With DFT-PBEsol, we obtain for a neutral vacant Rb site in Rb2TeN2 (C2/c) (30-atom simulation cell) a net spin moment of the cell of 1 μB and a largest spin moment on one atom of 0.173 μB. With SevenNet-l3i5 (machine-learned potential), we obtain for a neutral Ca-on-Bi antisite defect in Ca5Bi3 (P63/mcm) (32-atom supercell, Ca-rich conditions) a defect formation energy of 0.60 eV.